Calculated properties

Mo2IrCo2Pt3 in Pmm2
functional: vdW-DF-C09
net spin moment: 0.4 Bohr magnetons per atom

MnTiCl6 in R-3
functional: HLE17
net spin moment: 0.6 Bohr magnetons per atom

InSnCrCl6 in P3, shear strain of +1.5% between the [1-100] and [11-20] directions
functional: vdW-DF-cx
net spin moment: 0.3 Bohr magnetons per atom

Fe5Co2Pd in I-4m2, +1.5% biaxial strain in the (001) plane
functional: r2SCAN
net spin moment: 2.2 Bohr magnetons per atom

KNiSO4 in C2/m
functional: r2SCAN
net spin moment: 0.0 Bohr magnetons per atom

Mn2Fe5Co in P4mm
functional: HSE06
net spin moment: 2.6 Bohr magnetons per atom

Co3Rh5 in P4/mmm, lattice fixed to that of Co3Pt5
functional: PBEsol
net spin moment: 0.8 Bohr magnetons per atom

Tl2RuCl2Br4 in C2/m, (010)-plane biaxial strain: -0.75%
functional: r2SCAN
net spin moment: 0.2 Bohr magnetons per atom